When barium silver arsenide (BaAg2As2) [I4/mmm] is calculated with SevenNet-l3i5 (machine-learned potential) (remark: without LO-TO splitting), the maximum zone-center phonon frequency (no LO-TO splitting) is 165 cm-1.
We ran PET-OMat-S (machine-learned potential) on cobalt platinum palladium silicide (Co2PtPdSi2) [P4mm] (remark: without LO-TO splitting) and found that its maximum zone-center phonon frequency (no LO-TO splitting) is 416 cm-1.
When L10 MnAl is calculated with HSE03 (remark: doubtful; without LO-TO splitting), the maximum zone-center phonon frequency (no LO-TO splitting) is 271 cm-1.
We ran r2SCAN on Mg2BeSTe2 [Imm2] (remark: without LO-TO splitting) and found that its maximum zone-center phonon frequency (no LO-TO splitting) is 461 cm-1.
We ran r2SCAN on KLi2PS4 [I-42m] (fixed KLi2AsS4 cell) (remark: without LO-TO splitting) and found that its maximum zone-center phonon frequency (no LO-TO splitting) is 531 cm-1.
When CsCl-type RuSi (-2.4% [111] uniaxial strain) is calculated with PBEsol (remark: without LO-TO splitting), the maximum zone-center phonon frequency (no LO-TO splitting) is 301 cm-1.
We ran PET-MAD-S 1.6 (machine-learned potential) on CuGa3Bi2Te2 [P-4m2] (remark: without LO-TO splitting) and found that its maximum zone-center phonon frequency (no LO-TO splitting) is 212 cm-1.
When CrB-type TaB is calculated with rev-vdW-DF2 (remark: without LO-TO splitting), the maximum zone-center phonon frequency (no LO-TO splitting) is 578 cm-1.
When Ca3Zn2Ga intermetallic [P4/mmm] ((100)-plane biaxial strain: +1%, cell clamped out of plane) is calculated with PBEsol (remark: without LO-TO splitting), the maximum zone-center phonon frequency (no LO-TO splitting) is 173 cm-1.
We ran PET-OMAD-S (machine-learned potential) on barium calcium tungsten oxide (BaCaW2O8) [I-4m2] (remark: without LO-TO splitting) and found that its maximum zone-center phonon frequency (no LO-TO splitting) is 963 cm-1.
When CsGeSe3 [P-1] (fixed CsSnSe3 cell) is calculated with r2SCAN (remark: without LO-TO splitting), the maximum zone-center phonon frequency (no LO-TO splitting) is 313 cm-1.
We ran PET-OMat-S (machine-learned potential) on Cd3Sn3S4Se2 [P3m1] (fixed Pb3Sn3S4Se2 cell) (remark: doubtful: the cells may differ in a second way, such as a distortion that only some of them made, so their differences needn't come from the stated change; without LO-TO splitting) and found that its maximum zone-center phonon frequency (no LO-TO splitting) is 213 cm-1.